Relaxed structures from a DFT study of these cases:
- a 2-atom Al cluster on α-cristobalite SiO2(101) with 2.4 OSiMe3 and 2.4 OH per nm²
- a single Al adatom on α-cristobalite SiO2(101) with 2.4 OSiMe3 and 2.4 OH per nm²
- a 3-atom Al cluster on α-cristobalite SiO2(101) with 2.4 OSiMe3 and 2.4 OH per nm²
- a 4-atom Al cluster on α-cristobalite SiO2(101) with 2.4 OSiMe3 and 2.4 OH per nm²
- a 5-atom Al cluster on α-cristobalite SiO2(101) with 2.4 OSiMe3 and 2.4 OH per nm²
- a 6-atom Al cluster on α-cristobalite SiO2(101) with 2.4 OSiMe3 and 2.4 OH per nm²

They can include metastable forms and reference structures, such as a clean host or a free molecule. Learned potentials proposed many of the starting structures, and made any amorphous part.

A slab (AlC12H48O64Si36, net moment 1 μB), relaxed in r2SCAN+rVV10 with the first 40 atoms held:
161
Lattice="12.8567 0 0 -2.0524 12.6918 0 0 0 30.6" pbc="T T F"
H 7.08 2.814 2
H 3.353 5.987 2
H -0.375 9.16 2
H 8.755 12.333 2
H 1.73 0.184 2.474
H 10.859 3.357 2.474
H 7.132 6.53 2.474
H 3.405 9.703 2.474
O 5.86 1.102 3.332
O 2.133 4.275 3.332
O 11.262 7.448 3.332
O 7.535 10.621 3.332
Si 6.589 2.542 3.355
Si 2.862 5.715 3.355
Si -0.866 8.888 3.355
Si 8.264 12.061 3.355
Si 2.254 0.294 3.843
O 9.266 0.518 3.774
Si 11.383 3.467 3.843
O 5.539 3.691 3.774
Si 7.656 6.64 3.843
O 1.812 6.864 3.774
Si 3.929 9.813 3.843
O 10.942 10.037 3.774
O 0 2.816 3.898
O 9.129 5.989 3.898
O 5.402 9.162 3.898
O 1.675 12.335 3.898
Si 5.232 0.017 4.345
O 2.383 1.84 4.29
Si 1.505 3.19 4.345
O 11.512 5.013 4.29
Si 10.634 6.363 4.345
O 7.785 8.186 4.29
Si 6.907 9.536 4.345
O 4.058 11.358 4.29
O 7.806 2.577 4.414
O 4.078 5.75 4.414
O 0.351 8.923 4.414
O 9.48 12.096 4.414
Si 9.105 1.716 4.833
Si 5.379 4.894 4.848
Si 1.648 8.071 4.837
O 10.402 2.679 4.867
O 6.683 5.847 4.865
O 2.958 9.016 4.864
Si 10.777 11.235 4.85
O -0.776 12.191 4.863
O 5.277 0.649 5.831
O 10.67 7 5.828
O 6.95 10.16 5.838
O 1.489 3.809 5.851
O 8.905 1.059 6.288
O 5.213 4.307 6.344
O 1.423 7.498 6.322
O 10.586 10.616 6.328
O 2.062 11.466 7.222
Si 4.801 0.235 7.317
O 0.375 1.972 7.326
O 9.528 5.184 7.31
Si 10.223 6.648 7.333
O 5.857 8.282 7.28
Si 6.492 9.767 7.334
Si 1.058 3.429 7.371
O 11.085 0.524 7.749
Si 9.603 1.141 7.737
O 3.619 6.96 7.669
Si 5.829 4.374 7.835
Si 2.131 7.572 7.766
O -0.118 10.063 7.785
Si -1.603 10.703 7.8
O 3.707 1.289 7.855
O 7.344 3.806 7.875
O 9.138 7.712 7.859
O 5.377 10.806 7.869
O -0.001 4.487 7.997
O 9.71 2.698 8.169
O 6.055 0.272 8.331
Si 12.561 0.888 8.333
O 2.356 3.472 8.332
Si 8.881 4.059 8.252
O 11.493 6.682 8.316
Si 5.078 7.279 8.282
O 2.238 9.085 8.337
Si 1.373 10.453 8.285
O -1.448 12.234 8.278
O 5.893 5.889 8.399
O 7.732 9.849 8.361
O 8.663 0.328 8.756
Si 3.585 2.56 8.847
O 4.935 3.454 8.802
O 1.255 6.684 8.774
O 10.32 9.879 8.826
Si 5.277 12.105 8.831
Si -0.111 5.831 8.889
Si 8.986 8.968 8.874
O 4.994 7.883 9.783
O 1.407 11.089 9.776
O 12.558 1.377 9.86
O 9.058 4.495 9.853
H 4.626 8.764 9.908
H 0.989 11.945 9.914
H 11.872 2.026 10.185
H 8.522 5.22 10.205
O 3.353 2.035 10.346
H 0.025 8.689 10.266
O 8.73 8.423 10.354
O 5.11 11.653 10.364
O -0.345 5.587 10.472
H 7.556 2.029 10.636
H 11.251 8.402 10.859
H 5.867 1.669 10.982
C -0.553 8.371 11.135
H 4.01 4.965 11.199
H 2.418 6.936 11.171
H 0.968 3.774 11.349
H 9.794 0.185 11.426
C 6.879 1.605 11.386
Al 10.291 3.494 11.37
H 6.335 9.879 11.403
H 7.114 6.06 11.479
Si 0 6.691 11.701
H 5.312 3.916 11.756
Si 5.321 12.54 11.766
Si 3.163 2.715 11.859
C 4.277 4.21 11.942
Si 8.152 8.251 11.895
H -0.388 9.118 11.916
H 0.785 2.191 12.087
C 1.371 3.112 12.115
C 1.822 6.747 12.066
H 5.699 8.379 12.071
C 6.515 9.097 12.14
H 8.758 5.801 12.161
C 7.863 6.435 12.187
H 6.942 2.237 12.276
C 7.115 12.556 12.264
H 2.178 5.826 12.526
H 7.483 11.591 12.611
H 3.198 11.69 12.672
H 2.014 7.564 12.768
H 9.618 10.009 12.803
H 3.165 0.497 12.944
H 4.236 4.686 12.925
C 4.227 11.734 13.033
H 9.316 0.587 13.071
C 3.661 1.453 13.129
H 1.221 3.581 13.091
H 10.88 6.096 13.115
H 10.343 8.428 13.08
C 9.4 8.971 13.071
H 6.486 9.552 13.133
H 4.734 1.279 13.154
C -0.894 6.141 13.235
H 7.428 6.291 13.181
H 4.555 10.711 13.221
H -0.565 5.149 13.551
H -0.671 6.84 14.048
H 4.232 12.27 13.984
H 3.353 1.793 14.121
H 9.001 8.968 14.088

A slab (AlC12H48O64Si36, net moment 1 μB), relaxed in r2SCAN+rVV10 with the first 40 atoms held:
161
Lattice="12.8567 0 0 -2.0524 12.6918 0 0 0 30.6" pbc="T T F"
H 7.08 2.814 2
H 3.353 5.987 2
H -0.375 9.16 2
H 8.755 12.333 2
H 1.73 0.184 2.474
H 10.859 3.357 2.474
H 7.132 6.53 2.474
H 3.405 9.703 2.474
O 5.86 1.102 3.332
O 2.133 4.275 3.332
O 11.262 7.448 3.332
O 7.535 10.621 3.332
Si 6.589 2.542 3.355
Si 2.862 5.715 3.355
Si -0.866 8.888 3.355
Si 8.264 12.061 3.355
Si 2.254 0.294 3.843
O 9.266 0.518 3.774
Si 11.383 3.467 3.843
O 5.539 3.691 3.774
Si 7.656 6.64 3.843
O 1.812 6.864 3.774
Si 3.929 9.813 3.843
O 10.942 10.037 3.774
O 0 2.816 3.898
O 9.129 5.989 3.898
O 5.402 9.162 3.898
O 1.675 12.335 3.898
Si 5.232 0.017 4.345
O 2.383 1.84 4.29
Si 1.505 3.19 4.345
O 11.512 5.013 4.29
Si 10.634 6.363 4.345
O 7.785 8.186 4.29
Si 6.907 9.536 4.345
O 4.058 11.358 4.29
O 7.806 2.577 4.414
O 4.078 5.75 4.414
O 0.351 8.923 4.414
O 9.48 12.096 4.414
Si 9.105 1.716 4.835
Si 5.38 4.893 4.849
Si 1.648 8.071 4.837
O 10.403 2.679 4.869
O 6.684 5.847 4.867
O 2.958 9.015 4.866
Si 10.778 11.234 4.851
O -0.775 12.191 4.865
O 5.278 0.65 5.832
O 10.673 7 5.828
O 6.951 10.163 5.837
O 1.488 3.811 5.852
O 8.905 1.059 6.29
O 5.218 4.307 6.347
O 1.414 7.497 6.321
O 10.583 10.614 6.328
O 2.064 11.461 7.218
Si 4.799 0.232 7.316
O 0.373 1.969 7.322
O 9.527 5.183 7.311
Si 10.223 6.649 7.332
O 5.86 8.28 7.275
Si 6.492 9.767 7.333
Si 1.055 3.427 7.371
Si 9.602 1.137 7.741
O 3.617 6.959 7.656
O 11.086 0.522 7.751
Si 5.827 4.376 7.842
Si 2.129 7.568 7.763
O -0.119 10.06 7.784
Si -1.604 10.701 7.799
O 3.704 1.285 7.857
O 7.344 3.814 7.892
O 9.136 7.714 7.852
O 5.373 10.803 7.868
O -0.007 4.483 8
O 9.708 2.695 8.174
O 6.052 0.269 8.332
Si 12.562 0.887 8.335
O 2.352 3.47 8.335
Si 8.885 4.059 8.257
O 11.491 6.683 8.319
Si 5.073 7.282 8.277
O 2.236 9.08 8.339
Si 1.373 10.45 8.283
O -1.448 12.233 8.277
O 5.887 5.892 8.406
O 7.73 9.85 8.362
O 8.663 0.322 8.759
Si 3.582 2.558 8.848
O 4.933 3.452 8.804
O 1.256 6.676 8.771
O 10.319 9.878 8.828
Si 5.275 12.101 8.832
Si -0.114 5.829 8.89
Si 8.985 8.967 8.871
O 4.975 7.895 9.774
O 1.408 11.089 9.775
O 12.564 1.379 9.862
O 9.077 4.5 9.858
H 4.613 8.779 9.89
H 0.994 11.948 9.91
H 11.879 2.03 10.188
H 8.569 5.242 10.212
H 0.023 8.679 10.218
O 3.352 2.03 10.348
O 8.728 8.406 10.345
O 5.107 11.64 10.362
O -0.342 5.592 10.476
H 7.569 2.015 10.657
H 11.264 8.411 10.856
H 5.872 1.663 10.971
H 2.436 6.927 11.136
C -0.534 8.38 11.108
H 4.023 4.964 11.195
H 0.979 3.784 11.343
C 6.876 1.591 11.392
Al 10.314 3.519 11.353
H 6.334 9.87 11.441
H 9.787 0.14 11.454
H 5.322 3.907 11.744
H 7.215 6.05 11.697
Si 0.019 6.706 11.693
Si 5.307 12.522 11.77
Si 3.167 2.717 11.859
C 4.29 4.207 11.936
Si 8.203 8.293 11.912
H -0.345 9.142 11.869
C 1.845 6.757 12.037
H 5.746 8.315 12.019
H 0.786 2.207 12.091
C 1.378 3.124 12.114
C 6.528 9.063 12.146
H 8.922 5.879 12.205
H 6.927 2.217 12.286
C 8.015 6.486 12.309
C 7.095 12.53 12.289
H 2.198 5.843 12.511
H 9.665 10.145 12.632
H 3.171 11.674 12.645
H 2.047 7.585 12.724
H 7.451 11.569 12.659
H 4.256 4.682 12.92
H 3.154 0.503 12.953
C 9.444 9.143 13.009
C 4.197 11.706 13.016
H 9.292 0.575 13.085
C 3.659 1.456 13.131
H 1.228 3.601 13.086
H 10.386 8.601 13.08
H 4.731 1.273 13.154
C -0.858 6.192 13.249
H 10.912 6.195 13.16
H 6.453 9.468 13.158
H 4.518 10.678 13.19
H 7.695 6.364 13.348
H -0.563 5.189 13.563
H -0.583 6.886 14.05
H 9.041 9.25 14.02
H 4.196 12.226 13.976
H 3.358 1.802 14.123

A slab (AlC12H48O64Si36, net moment 1 μB), relaxed in r2SCAN+rVV10 with the first 40 atoms held:
161
Lattice="12.8567 0 0 -2.0524 12.6918 0 0 0 30.6" pbc="T T F"
H 7.08 2.814 2
H 3.353 5.987 2
H -0.375 9.16 2
H 8.755 12.333 2
H 1.73 0.184 2.474
H 10.859 3.357 2.474
H 7.132 6.53 2.474
H 3.405 9.703 2.474
O 5.86 1.102 3.332
O 2.133 4.275 3.332
O 11.262 7.448 3.332
O 7.535 10.621 3.332
Si 6.589 2.542 3.355
Si 2.862 5.715 3.355
Si -0.866 8.888 3.355
Si 8.264 12.061 3.355
Si 2.254 0.294 3.843
O 9.266 0.518 3.774
Si 11.383 3.467 3.843
O 5.539 3.691 3.774
Si 7.656 6.64 3.843
O 1.812 6.864 3.774
Si 3.929 9.813 3.843
O 10.942 10.037 3.774
O 0 2.816 3.898
O 9.129 5.989 3.898
O 5.402 9.162 3.898
O 1.675 12.335 3.898
Si 5.232 0.017 4.345
O 2.383 1.84 4.29
Si 1.505 3.19 4.345
O 11.512 5.013 4.29
Si 10.634 6.363 4.345
O 7.785 8.186 4.29
Si 6.907 9.536 4.345
O 4.058 11.358 4.29
O 7.806 2.577 4.414
O 4.078 5.75 4.414
O 0.351 8.923 4.414
O 9.48 12.096 4.414
Si 9.106 1.724 4.836
Si 5.377 4.894 4.846
Si 1.649 8.069 4.836
Si 10.778 11.23 4.845
O 10.412 2.672 4.864
O 6.682 5.845 4.862
O 2.956 9.017 4.862
O -0.782 12.196 4.866
O 5.251 0.631 5.838
O 1.506 3.807 5.848
O 10.67 7.004 5.826
O 6.944 10.164 5.838
O 8.92 1.131 6.32
O 5.187 4.305 6.334
O 1.433 7.473 6.313
O 10.595 10.579 6.312
O 5.842 8.272 7.247
Si 4.788 0.231 7.336
O 9.598 5.116 7.257
Si 10.237 6.6 7.325
Si 6.486 9.75 7.33
O 2.043 11.467 7.277
O 0.428 1.983 7.369
Si 1.107 3.455 7.373
O 7.373 3.791 7.741
O 3.634 6.918 7.659
O 11.081 0.609 7.779
Si 9.575 1.2 7.787
Si 5.866 4.363 7.798
Si 2.155 7.556 7.752
O -0.107 10.03 7.807
Si -1.6 10.627 7.785
O 3.722 1.313 7.879
O 9.13 7.633 7.882
O 5.384 10.787 7.892
O 0.021 4.485 7.977
O -1.491 12.183 8.229
O 6.073 0.272 8.31
Si 12.588 0.856 8.264
O 9.68 2.713 8.343
O 2.398 3.506 8.33
Si 8.862 4.106 8.286
O 11.517 6.676 8.297
Si 5.096 7.253 8.259
O 2.284 9.074 8.285
O 7.737 9.796 8.345
Si 1.384 10.424 8.335
O 5.941 5.882 8.359
O 8.678 0.297 8.757
O 4.988 3.461 8.797
O 1.273 6.689 8.774
O 10.312 9.819 8.811
Si 5.275 12.097 8.837
Si 3.626 2.591 8.86
Si -0.09 5.83 8.876
Si 8.975 8.905 8.876
O 8.888 4.693 9.793
O 5.025 7.856 9.762
O 1.43 10.995 9.835
O 12.649 1.247 9.88
H 4.619 8.719 9.888
H 8.421 5.513 9.976
H 12.12 1.976 10.226
H 0.663 11.483 10.227
O 3.369 2.13 10.373
O -0.306 5.505 10.434
O 8.711 8.386 10.363
H -0.038 8.604 10.415
O 5.093 11.676 10.373
H 7.513 2.085 10.628
H 5.817 1.701 10.932
H 11.141 8.286 10.855
H 3.904 5.084 11.177
C -0.689 8.242 11.214
H 6.362 9.909 11.337
H 9.718 0.345 11.438
C 6.821 1.649 11.354
H 0.917 3.723 11.391
H 6.894 6.081 11.41
Al -1.53 12.475 11.377
H 2.253 6.977 11.463
H 5.27 4.095 11.69
Si -0.162 6.541 11.744
Si 5.271 12.593 11.761
Si 3.196 2.803 11.882
C 4.233 4.351 11.918
Si 8.08 8.191 11.887
H -0.591 8.951 12.041
H 8.499 5.702 12.08
C 7.657 6.393 12.131
H 5.643 8.493 12.098
C 6.507 9.158 12.113
H 6.854 2.283 12.244
C 1.386 3.127 12.176
H 0.833 2.183 12.273
C 1.61 6.678 12.294
C 7.063 12.652 12.264
H 7.486 11.692 12.558
H 2.01 5.759 12.718
H 3.152 11.728 12.655
H 10.586 5.76 12.772
H 4.213 4.837 12.896
H 9.61 9.823 12.938
H 3.293 0.608 12.994
C 4.178 11.779 13.024
H 9.247 0.648 13.104
H 1.246 3.647 13.127
C 11.633 5.798 13.077
H 7.204 6.279 13.121
H 1.681 7.457 13.059
H 10.241 8.185 13.135
C 9.331 8.782 13.128
H 6.527 9.669 13.077
H 4.823 1.459 13.21
C 3.743 1.587 13.173
H 4.515 10.759 13.213
H 11.95 4.775 13.292
H 11.694 6.37 14.006
H 4.174 12.315 13.975
H 8.892 8.736 14.129
H 3.41 1.929 14.158

A slab (AlC12H48O64Si36, net moment 1 μB), relaxed in r2SCAN+rVV10 with the first 40 atoms held:
161
Lattice="12.8567 0 0 -2.0524 12.6918 0 0 0 30.6" pbc="T T F"
H 7.08 2.814 2
H 3.353 5.987 2
H -0.375 9.16 2
H 8.755 12.333 2
H 1.73 0.184 2.474
H 10.859 3.357 2.474
H 7.132 6.53 2.474
H 3.405 9.703 2.474
O 5.86 1.102 3.332
O 2.133 4.275 3.332
O 11.262 7.448 3.332
O 7.535 10.621 3.332
Si 6.589 2.542 3.355
Si 2.862 5.715 3.355
Si -0.866 8.888 3.355
Si 8.264 12.061 3.355
Si 2.254 0.294 3.843
O 9.266 0.518 3.774
Si 11.383 3.467 3.843
O 5.539 3.691 3.774
Si 7.656 6.64 3.843
O 1.812 6.864 3.774
Si 3.929 9.813 3.843
O 10.942 10.037 3.774
O 0 2.816 3.898
O 9.129 5.989 3.898
O 5.402 9.162 3.898
O 1.675 12.335 3.898
Si 5.232 0.017 4.345
O 2.383 1.84 4.29
Si 1.505 3.19 4.345
O 11.512 5.013 4.29
Si 10.634 6.363 4.345
O 7.785 8.186 4.29
Si 6.907 9.536 4.345
O 4.058 11.358 4.29
O 7.806 2.577 4.414
O 4.078 5.75 4.414
O 0.351 8.923 4.414
O 9.48 12.096 4.414
Si 9.105 1.725 4.834
Si 5.377 4.892 4.848
Si 1.648 8.063 4.835
O 10.412 2.672 4.865
O 6.681 5.846 4.865
O 2.95 9.021 4.868
Si 10.779 11.237 4.853
O -0.772 12.189 4.866
O 5.282 0.653 5.828
O 1.541 3.809 5.844
O 10.687 7.005 5.826
O 6.899 10.137 5.858
O 8.887 1.132 6.31
O 5.183 4.29 6.331
O 1.432 7.429 6.299
O 10.592 10.652 6.348
O 9.533 5.125 7.207
O 2.043 11.493 7.231
Si 4.801 0.262 7.313
O 0.44 1.936 7.285
Si 1.097 3.412 7.346
Si 10.21 6.591 7.311
O 5.779 8.289 7.332
Si 6.452 9.754 7.37
O 11.072 0.591 7.701
O 3.607 6.882 7.731
Si 9.585 1.21 7.759
O 3.701 1.311 7.838
O 7.349 3.749 7.771
Si 5.852 4.354 7.802
Si 2.124 7.5 7.753
O 9.117 7.652 7.839
Si -1.653 10.713 7.845
O -0.004 4.454 7.908
O -0.142 10.124 7.858
O 5.38 10.816 7.962
O 2.229 9.052 8.217
Si 1.392 10.413 8.223
O 6.041 0.279 8.335
Si 12.536 0.93 8.301
O 9.704 2.731 8.302
Si 8.85 4.104 8.262
O 5.953 5.874 8.342
O 11.465 6.621 8.323
Si 5.069 7.235 8.342
O 2.353 3.474 8.359
O 7.726 9.801 8.363
O -1.553 12.231 8.396
O 8.669 0.343 8.747
O 4.949 3.462 8.795
O 1.208 6.673 8.778
O 10.301 9.815 8.826
Si 3.602 2.571 8.854
Si -0.128 5.763 8.854
Si 8.966 8.896 8.866
Si 5.274 12.148 8.874
O 12.477 1.538 9.8
O 8.91 4.714 9.763
O 1.555 10.961 9.794
H 12.134 2.427 9.932
O 5.022 7.761 9.861
H 8.388 5.498 9.959
H 1.118 11.787 10.046
H 4.323 8.382 10.192
O 3.382 2.008 10.343
O 8.737 8.333 10.345
H 7.608 2.351 10.434
O -0.32 5.334 10.39
O 5.1 11.876 10.456
H -0.056 8.367 10.557
H 11.086 8.115 10.883
H 6.011 1.894 11.019
H 9.968 1.093 11.137
H 3.664 5.003 11.131
H 6.192 9.697 11.076
H 6.628 6.216 11.158
C 7.071 1.915 11.278
C -0.773 8.011 11.306
H 7.966 12.034 11.257
Al 2.661 10.067 11.411
H 0.864 3.481 11.499
H 5.124 4.147 11.625
Si 7.713 0.21 11.674
C 9.583 0.241 11.7
Si -0.332 6.266 11.782
Si 8.004 8.168 11.827
Si 3.18 2.668 11.867
C 4.07 4.305 11.868
H 2.095 6.735 11.853
H 8.087 5.667 12.029
C 7.32 6.442 11.972
C 6.662 9.429 12.02
H 0.889 1.814 12.077
H 7.201 2.595 12.126
C 1.355 2.795 12.19
H -0.698 8.679 12.168
H 10.323 5.364 12.452
H 7.067 10.334 12.472
C 1.355 6.343 12.557
H 9.956 0.323 12.724
H 5.875 9.05 12.675
H 4.023 4.796 12.843
H 1.709 5.383 12.927
C 11.316 5.407 12.902
H 6.737 6.378 12.896
H 3.63 0.48 12.951
H 9.731 9.467 13.019
C 3.924 1.52 13.122
H 5.012 1.562 13.126
H 11.649 4.378 13.062
H 1.167 3.142 13.209
H 10.052 7.74 13.206
C 9.264 8.489 13.159
H 3.912 12.133 13.268
C 4.991 12.294 13.298
H 1.318 7.037 13.402
H 5.453 11.357 13.605
H 11.236 5.884 13.881
H 7.252 0.348 14.071
H 3.579 1.801 14.121
H 8.756 8.503 14.128

A slab (AlC12H48O64Si36, net moment 1 μB), relaxed in PBEsol with the first 40 atoms held:
161
Lattice="12.8567 0 0 -2.0524 12.6918 0 0 0 30.6" pbc="T T F"
H 7.08 2.814 2
H 3.353 5.987 2
H -0.375 9.16 2
H 8.755 12.333 2
H 1.73 0.184 2.474
H 10.859 3.357 2.474
H 7.132 6.53 2.474
H 3.405 9.703 2.474
O 5.86 1.102 3.332
O 2.133 4.275 3.332
O 11.262 7.448 3.332
O 7.535 10.621 3.332
Si 6.589 2.542 3.355
Si 2.862 5.715 3.355
Si -0.866 8.888 3.355
Si 8.264 12.061 3.355
Si 2.254 0.294 3.843
O 9.266 0.518 3.774
Si 11.383 3.467 3.843
O 5.539 3.691 3.774
Si 7.656 6.64 3.843
O 1.812 6.864 3.774
Si 3.929 9.813 3.843
O 10.942 10.037 3.774
O 0 2.816 3.898
O 9.129 5.989 3.898
O 5.402 9.162 3.898
O 1.675 12.335 3.898
Si 5.232 0.017 4.345
O 2.383 1.84 4.29
Si 1.505 3.19 4.345
O 11.512 5.013 4.29
Si 10.634 6.363 4.345
O 7.785 8.186 4.29
Si 6.907 9.536 4.345
O 4.058 11.358 4.29
O 7.806 2.577 4.414
O 4.078 5.75 4.414
O 0.351 8.923 4.414
O 9.48 12.096 4.414
Si 9.105 1.722 4.846
Si 1.651 8.063 4.848
O 10.417 2.672 4.882
Si 5.379 4.89 4.859
O 6.687 5.846 4.881
O 2.957 9.023 4.884
Si 10.782 11.236 4.866
O -0.766 12.192 4.882
O 5.298 0.65 5.84
O 10.682 7.001 5.84
O 1.536 3.799 5.859
O 6.899 10.131 5.869
O 8.872 1.122 6.327
O 5.172 4.286 6.348
O 1.434 7.435 6.322
O 10.598 10.654 6.372
O 9.538 5.119 7.239
O 2.06 11.48 7.24
Si 4.818 0.253 7.332
O 0.437 1.929 7.328
Si 10.217 6.589 7.339
Si 1.103 3.406 7.375
O 5.793 8.281 7.372
Si 6.467 9.751 7.395
O 11.068 0.563 7.704
Si 9.584 1.201 7.778
O 7.353 3.727 7.77
Si 5.855 4.346 7.821
O 3.62 6.876 7.753
Si 2.136 7.504 7.781
O 3.707 1.3 7.859
O 9.118 7.642 7.89
O -0.131 10.126 7.894
Si -1.647 10.716 7.878
O 0.004 4.451 7.955
O 5.391 10.816 7.993
Si 12.519 0.924 8.342
O 9.726 2.725 8.321
Si 8.848 4.09 8.291
O 2.248 9.054 8.268
Si 1.406 10.42 8.263
O 6.047 0.278 8.38
O 2.368 3.472 8.388
O 5.973 5.865 8.378
O 11.48 6.629 8.351
Si 5.08 7.228 8.391
O 7.746 9.815 8.388
O -1.552 12.232 8.451
O 8.678 0.351 8.804
O 4.966 3.453 8.838
O 1.225 6.679 8.823
Si 3.615 2.557 8.889
Si -0.116 5.768 8.901
Si 8.974 8.897 8.917
O 10.321 9.808 8.873
Si 5.285 12.142 8.924
O 8.891 4.665 9.811
O 1.589 10.976 9.834
O 12.413 1.526 9.851
O 5.031 7.728 9.924
H 12.081 2.434 9.951
H 8.327 5.428 10.027
H 1.197 11.837 10.08
H 4.337 8.389 10.24
O 3.392 1.976 10.377
O -0.314 5.35 10.449
O 8.731 8.364 10.411
O 5.099 11.845 10.513
H 0.002 8.407 10.63
H 7.823 2.337 10.66
H 11.131 8.165 10.989
H 10.095 0.625 11.088
H 6.165 1.941 11.18
H 3.788 4.939 11.331
H 6.689 6.16 11.273
H 6.26 9.784 11.259
C -0.71 8.046 11.393
Al 2.828 10.107 11.394
C 7.227 1.876 11.463
H 0.914 3.518 11.556
Si 7.751 0.116 11.785
H 5.206 3.993 11.841
Si -0.262 6.295 11.845
H 2.168 6.793 11.831
H 7.926 11.676 11.762
C 9.613 0.016 11.868
Si 3.188 2.58 11.936
Si 8.037 8.141 11.914
C 4.14 4.18 12.047
H 8.242 5.626 12.032
H 0.847 1.814 12.065
C 7.44 6.381 12.051
C 1.362 2.774 12.233
C 6.607 9.299 12.183
H -0.611 8.705 12.271
H 7.378 2.488 12.368
H 10.405 5.407 12.62
C 1.457 6.357 12.555
H 5.745 8.753 12.599
H 9.957 0.392 12.847
H 3.664 0.294 12.853
H 1.837 5.375 12.868
H 6.895 10.082 12.9
C 11.427 5.451 13.027
H 6.92 6.268 13.018
C 3.88 1.34 13.137
H 4.066 4.615 13.056
H 9.762 9.5 13.076
H 4.971 1.443 13.236
H 11.766 4.416 13.193
H 10.13 7.763 13.247
C 9.318 8.502 13.221
H 1.169 3.09 13.271
H 3.852 12.042 13.282
H 1.446 7.016 13.44
C 4.942 12.192 13.372
H 5.379 11.241 13.709
H 11.396 5.957 14.005
H 3.439 1.51 14.134
H 7.169 0.251 14.161
H 8.823 8.497 14.207

A slab (AlC12H48O64Si36, net moment 1 μB), relaxed in rev-vdW-DF2 with the first 40 atoms held:
161
Lattice="12.8567 0 0 -2.0524 12.6918 0 0 0 30.6" pbc="T T F"
H 7.08 2.814 2
H 3.353 5.987 2
H -0.375 9.16 2
H 8.755 12.333 2
H 1.73 0.184 2.474
H 10.859 3.357 2.474
H 7.132 6.53 2.474
H 3.405 9.703 2.474
O 5.86 1.102 3.332
O 2.133 4.275 3.332
O 11.262 7.448 3.332
O 7.535 10.621 3.332
Si 6.589 2.542 3.355
Si 2.862 5.715 3.355
Si -0.866 8.888 3.355
Si 8.264 12.061 3.355
Si 2.254 0.294 3.843
O 9.266 0.518 3.774
Si 11.383 3.467 3.843
O 5.539 3.691 3.774
Si 7.656 6.64 3.843
O 1.812 6.864 3.774
Si 3.929 9.813 3.843
O 10.942 10.037 3.774
O 0 2.816 3.898
O 9.129 5.989 3.898
O 5.402 9.162 3.898
O 1.675 12.335 3.898
Si 5.232 0.017 4.345
O 2.383 1.84 4.29
Si 1.505 3.19 4.345
O 11.512 5.013 4.29
Si 10.634 6.363 4.345
O 7.785 8.186 4.29
Si 6.907 9.536 4.345
O 4.058 11.358 4.29
O 7.806 2.577 4.414
O 4.078 5.75 4.414
O 0.351 8.923 4.414
O 9.48 12.096 4.414
Si 9.105 1.721 4.851
O 10.42 2.672 4.892
Si 5.377 4.887 4.867
O 6.688 5.846 4.891
Si 1.649 8.06 4.855
O 2.959 9.021 4.894
Si 10.779 11.233 4.872
O -0.764 12.189 4.893
O 5.29 0.656 5.841
O 10.691 7.012 5.837
O 1.546 3.816 5.855
O 6.898 10.142 5.872
O 8.871 1.114 6.331
O 1.419 7.423 6.328
O 5.173 4.271 6.355
O 10.577 10.638 6.373
O 9.512 5.126 7.217
O 2.029 11.489 7.245
Si 4.787 0.268 7.33
O 0.43 1.928 7.293
Si 10.193 6.601 7.327
Si 1.082 3.418 7.361
O 5.761 8.288 7.354
Si 6.435 9.763 7.394
O 11.071 0.542 7.717
Si 9.588 1.195 7.782
O 3.668 1.326 7.836
O 7.349 3.704 7.805
Si 5.851 4.337 7.835
O 3.602 6.844 7.766
Si 2.12 7.491 7.79
O 9.084 7.666 7.846
O -0.04 4.461 7.91
O -0.146 10.076 7.88
Si -1.655 10.697 7.877
O 5.347 10.83 7.982
Si 12.536 0.916 8.327
O 9.743 2.727 8.319
Si 8.855 4.091 8.291
O 2.253 9.049 8.267
Si 1.387 10.408 8.263
O 6.012 0.304 8.388
O 2.326 3.493 8.406
O 5.982 5.867 8.37
O 11.437 6.638 8.371
Si 5.069 7.222 8.381
O 7.699 9.821 8.417
O -1.522 12.224 8.432
O 8.662 0.355 8.8
O 1.193 6.675 8.832
Si 3.578 2.568 8.89
O 4.937 3.463 8.851
Si -0.152 5.758 8.891
Si 8.942 8.895 8.91
O 10.289 9.817 8.883
Si 5.253 12.159 8.921
O 12.46 1.536 9.832
O 8.925 4.697 9.805
O 1.532 10.971 9.836
H 12.089 2.428 9.945
O 5.025 7.738 9.915
H 8.396 5.489 10.002
H 1.109 11.819 10.074
H 4.311 8.358 10.252
O 3.356 1.969 10.376
O -0.342 5.298 10.43
O 8.719 8.299 10.389
O 5.087 11.881 10.516
H 7.715 2.405 10.572
H -0.058 8.341 10.654
H 11.06 8.103 10.931
H 6.078 1.939 11.079
H 6.203 9.735 11.125
H 10.036 1.073 11.235
H 3.615 4.979 11.242
H 6.577 6.197 11.237
H 7.99 11.995 11.244
C 7.136 1.939 11.38
C -0.805 7.981 11.382
Al 2.687 10.04 11.51
H 0.808 3.409 11.564
Si 7.75 0.208 11.742
C 9.631 0.19 11.75
H 5.09 4.117 11.725
Si -0.391 6.217 11.846
Si 3.143 2.608 11.926
Si 7.982 8.149 11.889
C 4.026 4.259 11.966
C 7.289 6.418 12.046
H 2.044 6.704 12.019
H 0.844 1.727 12.134
H 8.057 5.632 12.089
C 6.642 9.424 12.08
H 7.242 2.585 12.267
C 1.309 2.716 12.254
H -0.744 8.638 12.264
H 10.238 5.276 12.424
H 7.05 10.311 12.581
C 1.275 6.285 12.688
H 5.825 9.025 12.703
H 10.016 0.198 12.782
H 3.631 0.381 12.944
C 11.22 5.327 12.917
H 3.966 4.721 12.964
H 6.719 6.358 12.988
H 11.564 4.293 13.079
H 1.626 5.313 13.053
H 9.73 9.448 13.092
C 3.893 1.43 13.161
H 4.987 1.501 13.194
C 9.238 8.473 13.237
H 1.125 3.057 13.285
H 10.014 7.704 13.312
H 3.944 12.098 13.341
C 5.025 12.297 13.381
H 1.193 6.962 13.555
H 5.522 11.382 13.727
H 11.097 5.797 13.904
H 7.247 0.386 14.14
H 3.514 1.665 14.169
H 8.706 8.511 14.202
